Simulation summary

Task: estimate the AM05 result for NiCaF₅ (Immm, No. 71).
Answer: largest on-site spin moment 0.458 μB

Task: estimate the rev-vdW-DF2 result for Cr2Te2BrI (Pmm2) (spins alternating (110) planes).
Answer: largest on-site spin moment 2.981 μB and E − E(FM start) 69.29 meV per Cr atom

Q: What does optB88-vdW give for KLaRu2O6 (C2/m)?
A: The largest on-site spin moment is 1.263 μB.

Q: What does HSE06 give for BiVLuO (Pmma, No. 51)?
A: The largest on-site spin moment is 2.556 μB.